Simulation summary

crystal & system & functional & remark & result \\
\hline
N-covered (11.5 per nm²) rearranged C54-TiSi₂(001), starting from the bare surface & 1.57 nm² surface cell & r²SCAN+rVV10 & a rebuilt layer, which a real surface needn't reach & Bader charge averaged over added N bonded to 2 Si and 1 Ti -2.15 e; mean N–Si interatomic distance for added N bonded to 2 Si and 1 Ti 1.721 Å; average N–Ti bond distance of added N atoms bonded to 2 Si and 1 Ti 2.024 Å \\
hydroxylated α-Al2O3(1-102), with 4.1 terminal OH and 4.1 bridging OH per nm², after adsorbing 3.3 HF per nm² & 1.22 nm² surface cell & r²SCAN+rVV10 & the starting surface has a lower form & q_H from Bader charge analysis, averaged over added H with 1 O in the first coordination shell 0.65 e; average H–O distance for added H with 1 bonded O neighbours 0.988 Å \\
clean Rh(111) surface after uptake of 12.1 F atoms/nm² & 0.75 nm² surface cell & r²SCAN+rVV10 & a rebuilt layer, which a real surface needn't reach; r2SCAN+rVV10's magnetism here may be an artefact & q_F from Bader charge analysis, averaged over added F with 2 Rh in the first coordination shell -0.58 e; average F–Rh distance for added F with 2 bonded Rh neighbours 2.059 Å \\
clean (110) surface of rutile-phase SnO₂ following HBr adsorption to a coverage of 1.6 molecules/nm² & 1.29 nm² surface cell & r²SCAN+rVV10 & sensitive to the slab's thickness & q_Br from Bader charge analysis, averaged over added Br with 1 Sn in the first coordination shell -0.54 e; average Br–Sn distance for added Br with 1 bonded Sn neighbours 2.549 Å \\
Ge(111), with one H on each top Ge atom, after adsorbing 3.2 H per nm² & 1.25 nm² cell & r²SCAN+rVV10 & a rebuilt layer, which a real surface needn't reach & q_H from Bader charge analysis, averaged over added H with 1 Ge in the first coordination shell -0.30 e; average H–Ge distance for added H with 1 bonded Ge neighbours 1.525 Å \\
GaN(0001) surface with 3/4 ML NH₂ and 1/4 ML NH₃ atop Ga, after substitution of Br for 8.6 NH₂ per nm² & 1.05 nm² surface cell & r²SCAN+rVV10 & a rebuilt layer, which a real surface needn't reach; the polar slab has an unscreened field & q_Br from Bader charge analysis, averaged over added Br with 1 Ga in the first coordination shell -0.54 e; average Br–Ga distance for added Br with 1 bonded Ga neighbours 2.329 Å \\
amorphous Si₂N₂O whose surface holds 1.7 NH₂, 3.4 OH and 3.4 NH per nm², following adsorption of 5.1 HF per nm² & 1.18 nm² surface cell & r²SCAN+rVV10 & a rebuilt layer, which a real surface needn't reach; one patch of a glass that a learned potential made; the starting surface has a lower form & q_F from Bader charge analysis, averaged over added F with 1 Si in the first coordination shell -0.88 e; average F–Si distance for added F with 1 bonded Si neighbours 1.588 Å \\
diamond(111), with one H on each top C atom, after replacing 4.6 H per nm² by F & 0.88 nm² cell & r²SCAN+rVV10 & - & q_F from Bader charge analysis, averaged over added F with 1 C in the first coordination shell -0.67 e; average F–C distance for added F with 1 bonded C neighbours 1.416 Å \\
restructured bare (0001)-oriented beta-Si₃N₄ surface after exchanging 1.3 × 10¹⁴ N atoms/cm² for 3 Br apiece & 1.50 nm² surface cell & r²SCAN+rVV10 & a rebuilt layer, which a real surface needn't reach & q_Br from Bader charge analysis, averaged over added Br with 1 Si in the first coordination shell -0.72 e; average Br–Si distance for added Br with 1 bonded Si neighbours 2.195 Å \\
hexagonal La₂O₃(0001), clean at the outset, after O→Cl exchange of 1.7 O per nm² with 2 Cl per O removed & 1.20 nm² surface cell & r²SCAN+rVV10 & - & q_Cl from Bader charge analysis, averaged over added Cl with 3 La in the first coordination shell -0.77 e; average Cl–La distance for added Cl with 3 bonded La neighbours 2.979 Å \\
α-quartz SiO2(10-10) with 7.6 vicinal silanols per nm², after adsorbing 3.1 HCl per nm² & 1.31 nm² cell & r²SCAN+rVV10 & - & q_H from Bader charge analysis, averaged over added H with 1 Cl in the first coordination shell 0.43 e; average H–Cl distance for added H with 1 bonded Cl neighbours 1.336 Å \\
HBr-treated bixbyite Y₂O₃(111) (bare before treatment, 0.5 HBr/nm² adsorbed) & 1.94 nm² surface cell & r²SCAN+rVV10 & - & q_Br from Bader charge analysis, averaged over added Br with 3 Y in the first coordination shell -0.80 e; average Br–Y distance for added Br with 3 bonded Y neighbours 3.083 Å \\
InP (110) surface, bare before adsorption, with 10.9 × 10¹⁴ Cl atoms/cm² adsorbed & 1.47 nm² surface cell & r²SCAN+rVV10 & a rebuilt layer, which a real surface needn't reach & q_Cl from Bader charge analysis, averaged over added Cl with 2 In in the first coordination shell -0.63 e; average Cl–In distance for added Cl with 2 bonded In neighbours 2.623 Å \\
ZrN (100) surface, bare before adsorption, with 1.2 × 10¹⁴ I atoms/cm² adsorbed & 0.84 nm² surface cell & r²SCAN+rVV10 & - & q_I from Bader charge analysis, averaged over added I with 1 Zr in the first coordination shell -0.72 e; average I–Zr distance for added I with 1 bonded Zr neighbours 2.908 Å \\
initially bare α-MoO3(010), after replacing 7.0 O per nm² by S & 1.29 nm² cell & r²SCAN+rVV10 & the slab may be too thin & q_S from Bader charge analysis, averaged over added S with 1 Mo in the first coordination shell -0.42 e; average S–Mo distance for added S with 1 bonded Mo neighbours 2.114 Å \\